- monoclinic Al2B2As3P in Pm, No. 6: LDA (remark: doubtful: it includes the strain energy of another functional's geometry) energy of mixing ΔE_mix (reference states: AlBP2 and AlBAs2, both in space group Pmn21) 24.66 meV per atom